DFT results

According to PET-OMat-S (machine-learned potential), Ir₄CuPd₃ (C222) has a bulk modulus B of 255 GPa.
At the PBEsol level, an I substitutional on S (IS) in CuCNS (P6₃mc) (1 out of 8) shows a ΔE_sub of 2.19 eV.
According to HSE06, Pd₈Cu (I4/mmm) has a computed band gap Eg of 0.00 eV.
At the HSEsol level, a (010)-oriented LaPTe surface (Pnma) (slab thickness = 8.0 Å) shows a CBM depth below vacuum of 4.34 eV.